First-principles data

When manganese in an interstitial position in zinc blende SiGe (ordered-alloy cell, N↑ − N↓ equivalent to 4 μB with defect charge +1 and 3 μB with defect charge 0) is calculated with DFT-HSE06 (remark: the spin is unsure; such values missed their lab check), the relaxation energy (charge +1, from the geometry of charge 0) is 0.09 eV, the Huang Rhys factor (charge +1, from the geometry of charge 0) is 5.3, the effective phonon energy (charge +1, along the +1/0 configuration coordinate) is 17 meV, the relaxation energy (charge 0, from the geometry of charge +1) is 0.08 eV, the Huang Rhys factor (charge 0, from the geometry of charge +1) is 4.7 and the effective phonon energy (charge 0, along the +1/0 configuration coordinate) is 17 meV. We ran DFT-PBEsol on charge-compensated La/Y co-doped polar orthorhombic ZrO2 (Pca2_1) with La on 6.25% and Y on 6.25% of cation sites and vacancies on 3.12% of O sites (relaxed lattice parameters and positions (zero stress), one Zr28La2Y2O62 SQS, no configurational averaging) (remark: not checked against measurements; the polar phase is strongly distorted) and found that its calculated band gap (counting any defect levels) is 3.6 eV. When an S atom (in OS; bonded to O, and to 2 Ru of the surface) of reacted SOCl2 (split into OS (on Al and Ru) and 2 × Cl (on Al and Ru)) on bare RuAl(110) surface (adsorbed at an areal density of 1.00/nm²) is calculated with PBEsol ΔSCF on r2SCAN+rVV10 geometries (remark: not checked against measurements; other products may be lower), the core-level S 2p3/2 binding-energy shift (relative to S bonded to O and 2 Cl in gaseous SOCl2, after adding the adsorbate-free surface's work function) is -6.25 eV. We ran DFT-r2SCAN on monoclinic (P21/c) HfO2 with Al on 12.5% of the cation sites and compensating vacancies on 3.12% of the O sites, with the dopants clustered on neighbouring sites (stress-free, Hf28Al4O62 cell) (remark: not checked against measurements) and found that its energy relative to the polar Pca21 phase is -44.7 meV per formula unit.